PET-MAD-S 1.6 (machine-learned potential) run on BaAlSiF (P4/nmm) finished: E_form = -1.83 eV/atom
DFT-PBEsol run on Cs2K2Na3LiTe4 (Fmm2) finished: B0 = 17 GPa
DFT-HSE06 run on TiRh2Al3 (P4/mmm) finished: c33 = 211.1 GPa, c44 = 125.9 GPa, ν_VRH = 0.262, longitudinal wave velocity of the polycrystalline aggregate = 6.716 km s⁻¹, vt (polycrystal) = 3.815 km s⁻¹, elastic-constant Debye temperature TD = 523.0 K
DFT-HSE06 run on Ba2CuAuO4 (P4/mmm), -3% biaxial strain in the (100) plane (remark: doubtful: the cells may be in different spin or electronic states, so their differences needn't come from the stated change) finished: largest atomic spin magnetic moment = 0.151 Bohr magnetons, strain energy per atom = 24.49 meV atom⁻¹